| formula | space group | case | theory | remark | result |
|---|---|---|---|---|---|
| reaction IrCp(CO)2* → IrCp(CO)* + CO* on Ir(111) precovered with 3.7 NH per nm² | - | slab cell with a surface area of 1.61 nm² | RPBE//rev-vdW-DF2 | the layer has a lower arrangement that the search missed; the search may have missed a lower arrangement of the layer | energy of the transition state relative to the gas-phase reactant -0.16 eV |
| (NH2 + H)/AlN(10-10) at full coverage (one NH2 atop each surface Al, one H atop each surface N) | - | band of the rock of NH2 bonded to Al and Hf (one mode per cell) at the reacting site after the step N-H* + HfCl4 → N-HfCl3* + HCl, 0.9 nm² per periodic cell | r2SCAN+rVV10 | noisy force constants; the product may have lower forms; less sure, as it couples to atoms that were held | harmonic wavenumber 588 cm-1 |
| the second transition state in the aqueous cleavage of the Si-N bond of SiF3-NHSiH3 (a cluster model of silicon nitride) by HF | - | 4 further explicit waters, etchant at 1 mol/L, associative path; at this point: H transfer | B3LYP-D4/C-PCM | - | Si-N distance (bond to the leaving group) 1.789 Å; magnitude of the imaginary frequency 947 cm-1 |
| freestanding ZrO2 membrane with (010) faces and 6 cation layers, derived from the antipolar orthorhombic Pbca polymorph | - | (a, b, c) = (10.1, 5.3, 5.1) Å for indexing, 2:1 F-for-O exchange on both faces, 2 O replaced per face per 51 Å² cell | r2SCAN+rVV10 | not checked against measurements; the bare film is only metastable | energy change from the bare film (per O replaced by 2 F, taking up HF and giving off H2O, negative if favorable) -3.047 eV; change in ionisation energy from the bare film (from the bulk band edge, mean of both faces) -0.61 eV |
| silicon monovacancy near the interface of Si3N4 with the (111) face of silicon | - | d = 7.0 Å into Si from interface 1, 4 bonded Si neighbours | HISS | one site in one model; a nearby site is lower; a lower state of another sort isn't counted; not converged with the cell's size; the same calculation in HSE06 missed its lab check | effective correlation energy U (charge -1) 0.53 eV |
| pristine Ru(0001) slab | - | band of the symmetric C-H stretch of CH3 bonded to Si (one mode per cell) at the reacting site after the step SiMe3* → SiMe2* + Me* (earlier: SiMe3(NMe2) dissociates at its bond to NMe2), 1.0 nm² per periodic cell | rev-vdW-DF2 | not checked against measurements; the product may have lower forms | infrared intensity (per cell, field normal to the surface) 5.5 km/mol |
| initially adsorbate-free Mo(110) slab with Br added at an areal density of 4.8 nm⁻² | - | recoil ejection of MoBr from the surface, kick along the outward normal to the group MoBr as a whole with ligands that it shared with its neighbours, which has 10 Mo-Mo and 2 Br-Mo bonds to the surface and whose Mo lies 2.13 Å below the highest atom, 0.84 nm² cell at 0 K | DFT-r2SCAN | this method missed its lab check on differences between elements' cohesive energies | frozen-atom removal energy (to take neutral MoBr far away with every atom frozen) 8.43 eV |
| zinc-blende GaP | F-43m | Hf on Ga's site, charge -1, spin 1, about C3v symmetry, nucleus: Hf with 4 P at 2.48 to 2.49 Å, part of the defect and with the most spin | PBEsol on HSE06 geometries | hardly checked against measurements for such a metal; the orbital term is left out, and may be large; the isotropic part lacks core polarization | isotropic ¹⁷⁷Hf hyperfine coupling a 2.89 MHz; axial ¹⁷⁷Hf hyperfine coupling b (A∥ = a + 2b) -0.92 MHz |
| diamond cubic elemental silicon | No. 227 | substitutional indium impurity paired with a substitutional platinum impurity, charge 0, spin 1/2, about Cs symmetry, nucleus: Si with 1 Pt at 2.34 Å and 3 Si at 2.34 to 2.35 Å, with the most spin | r2SCAN on HSE06 geometries | - | net spin on the atom (in its Voronoi cell) 0.196 electrons |
| niobium trialuminide (NbAl3) | No. 139 | D022, uniaxial [100] tension under a fixed hydrostatic pressure of 8 GPa, all other stress components relaxed, stress and strain taken as increments from the hydrostatic state | DFT-r2SCAN | past the first instability in r2SCAN | strain enthalpy (at 15% tensile strain) 221.3 meV/atom; strain enthalpy (at 16.2% tensile strain) 252.0 meV/atom; strain enthalpy (at 17.5% tensile strain) 269.2 meV/atom |
| HBr on clean B3 (zinc-blende) ZnS(110) | - | molecular adsorption, coverage 0.82 nm⁻² | HSE06-D3//r2SCAN+rVV10 | the same calculation in r2SCAN+rVV10 missed its lab check; at best metastable, as a reacted form is lower in r2SCAN+rVV10 | adsorption energy (negative if bound) -0.47 eV |
| the reaction HCl* → Cl* + H* on Al-terminated RuAl(100) precovered with 5.6 Cl per nm² | - | 1.07 nm² cell | rev-vdW-DF2 | this method missed its lab check on clean surfaces' barriers; the search may have missed a lower arrangement of the layer | reverse activation barrier from the separately adsorbed products 1.41 eV |
| an extra Ni atom in amorphous Al3O3N | - | charge -1, mean over cells' lowest sites | DFT-r2SCAN | a learned potential made the glass | Bader charge of Ni -0.46 e; net spin moment 1 μB |
| a-InGaZnO (In:Ga:Zn = 3:2:1) | - | In atom (bonded to 5 O; to 4 O without the defect; 3.13 Å from the defect) at an O vacancy with one H 2.8 Å away (charge -1; as H on metal; the missing O was bonded to 4 In; the metals nearest to the vacant site are In at 1.7 Å, In at 2.0 Å, In at 2.2 Å, In at 2.4 Å and Ga at 3.4 Å) | LAK on r2SCAN geometries | such values missed their lab check, which had only other elements; a learned potential made the glass; it may ionize in a larger cell; metals trap two of the electrons, and in HSE06 such forms are almost never as stable as charge +1 | quadrupole coupling C_Q of ¹¹⁵In -353 MHz |
| reconstructed bare monoclinic HfO2(001), then sulfur-substituted (S for O, 2.8 per 100 Å²) | - | recoil ejection of HfS from the surface, outward-normal kick to the whole HfS group incl. shared ligands, 4 Hf-O, 1 Hf-S and 1 S-Hf bonds to the surface, Hf 1.16 Å below the highest atom, 1.06 nm² cell, 0 K, one trajectory, 18.43 eV recoil, departing fragment = kicked atoms plus ligands that stayed on them, minus any that broke away | r2SCAN molecular dynamics | - | magnetic moment within the departing fragment's atomic spheres (at 14.19 fs) 0.00 μB; magnetic moment within the departing fragment's atomic spheres (at 26.15 fs) 0.00 μB; magnetic moment within the departing fragment's atomic spheres (at 41.77 fs) 0.00 μB; magnetic moment within the departing fragment's atomic spheres (at 59.04 fs) 0.00 μB; magnetic moment within the departing fragment's atomic spheres (at 77.04 fs) 0.00 μB; magnetic moment within the departing fragment's atomic spheres (at 101.03 fs) 0.00 μB |
| ZnO(10-10) (wurtzite), fluorinated, 11.9 F per square nanometre | - | O atom (in C5HF6O2; bonded to C, and to Zn of the surface) of reacted hexafluoroacetylacetone (enol) (split into C5HF6O2 (on Zn) and H (on O)), θ = 0.75 nm⁻² | PBEsol ΔSCF on r2SCAN+rVV10 geometries | not checked against measurements; the surface is metastable, as it has a lower form; other products may be lower | core-level O 1s binding-energy shift (relative to O bonded to C in gaseous Hhfac) -0.80 eV |